Computed values

- tetragonal CaSrZr$_2$O$_6$ (P4/mmm, tetragonal): mBJ electron effective mass 0.60 m0
- ZnPb3O4 (P4mm), +0.5% uniaxial strain along [100]: r2SCAN+rVV10 electron effective mass 0.46 m0
- monoclinic SnGe$_5$N$_8$ (Pm, monoclinic), under biaxial strain of +1.2% in the (001) plane: DFT (PBEsol) electron effective mass 0.21 m0
- trigonal Ga$_3$PAs$_2$ (P3m1, trigonal), [0001]–[1$\bar{1}$00] shear strain: +1.5%: RPBE electron effective mass 0.05 m0
- orthorhombic TiSi$_4$C$_5$ (Imm2, orthorhombic): GFN1-xTB (tight binding) (remark: doubtful) electron effective mass 4.35 m0
- monoclinic SnGe$_3$SSe$_3$ (Pm, monoclinic), under uniaxial strain of +1.5% in the [001] direction: rev-vdW-DF2 electron effective mass 0.24 m0
- SrSe (Fm-3m): DFT (r2SCAN) electron effective mass 0.39 m0
- w-BN (P63mc), -3% uniaxial strain along [0001]: DFT (PBE) electron effective mass 0.40 m0
- SnGeSi2O8 (P1), +1% biaxial strain in the (001) plane, other dimensions held: DFT (PBE) electron effective mass 0.67 m0
- PbCrO2 (P4/mmm): PBEsol+U (remark: doubtful) electron effective mass 1.47 m0
- cubic AlAs, under biaxial strain of +0.8% in the (110) plane: GLLB-SC (remark: doubtful) electron effective mass 0.32 m0 [experiment: unstrained AlAs (zincblende, F-43m): electron mass = 0.35 m_e (X minimum)]
- zincblende CdTe (F$\bar{4}$3m, cubic), 1 GPa: DFT (LDA) electron effective mass 0.06 m0 [experiment: CdTe (F-43m) at ambient pressure: electron mass = 0.11 m_e (298 K)]
- MoWO6 (Amm2), -1.6% biaxial strain in the (001) plane: DFT (PBEsol) (remark: doubtful: the result may have an error that comes from the set-up or the analysis) electron effective mass 0.46 m0
- 2H-PbI$_2$ (P$\bar{3}$m1, trigonal), under biaxial strain of -2.4% in the (0001) plane: MS2 electron effective mass 0.33 m0
- hexagonal WMo$_3$S$_8$ (P$\bar{6}$m2, hexagonal), under biaxial strain of -2% in the (0001) plane: DFT (PBE) electron effective mass 0.51 m0
- cinnabar-type HgSe (P3221), on the lattice of HgS: DFT (r2SCAN) electron effective mass 0.56 m0 [experiment: unstrained HgSe (zinc blende, F-43m): electron mass = 0.03 m_e]
- trigonal GeSc$_4$Te$_7$ (P$\bar{3}$m1, trigonal): DFT (LDA) electron effective mass 0.60 m0
- orthorhombic NaLaHf$_2$O$_6$ (Imm2, orthorhombic): DFT (r2SCAN) (remark: doubtful) electron effective mass 0.97 m0
- trigonal AuAlS$_2$ (P$\bar{3}$m1, trigonal): LAK electron effective mass 0.16 m0
- monoclinic Sr$_2$ZnWO$_6$ (P2$_1$/c, monoclinic), under uniaxial strain of +0.75% in the [010] direction: DFT (PBEsol) (remark: doubtful) electron effective mass 1.83 m0
- rhombohedral HfSSe (R3m, rhombohedral), ε = +2% along [1$\bar{1}$00], all other strain components zero: DFT (LDA) (remark: doubtful: the gap is so narrow that the bands may be inverted) electron effective mass 0.25 m0
- rhombohedral In$_5$B$_2$N$_7$ (R3m, rhombohedral): DFT (r2SCAN) electron effective mass 0.07 m0
- cubic K$_2$TeBr$_6$ (Fm$\bar{3}$m, cubic), 2 GPa: SCAN electron effective mass 0.28 m0
- SnGe7SSe7 (Pm), +1.5% uniaxial strain along [001]: rVV10 (remark: doubtful) electron effective mass 0.32 m0
- rhombohedral Ge$_3$Si$_3$N$_8$ (R3, rhombohedral), under uniaxial strain of -3.6% in the [0001] direction: PBE+D3 electron effective mass 0.40 m0
- monoclinic GaAlN$_2$ (Cm, monoclinic), under biaxial strain of -3.6% in the (100) plane: PW91 electron effective mass 0.26 m0
- rhombohedral MnTi$_2$PbO$_6$ (R3, rhombohedral): DFT (LDA) (remark: doubtful) electron effective mass 2.46 m0
- tetragonal Ca$_2$TiGeN$_4$ (I$\bar{4}$, tetragonal): DFT (LDA) electron effective mass 1.00 m0
- tetragonal BaIn$_2$HfO$_6$ (P4/mmm, tetragonal): r2SCAN+rVV10 electron effective mass 0.63 m0
- Pb4Sb2S5Te2 (R-3m), -2.4% uniaxial strain along [1-100], other dimensions held: DFT (r2SCAN) (remark: doubtful) electron effective mass 0.13 m0
- orthorhombic Sc$_2$AlN$_3$ (Immm, orthorhombic), under biaxial strain of -0.5% in the (001) plane: DFT (PBE) electron effective mass 0.31 m0
- monoclinic W$_2$SSe$_3$ (C2/m, monoclinic), [010]–[100] shear strain: +1.5%: rev-vdW-DF2 (remark: doubtful) electron effective mass 0.50 m0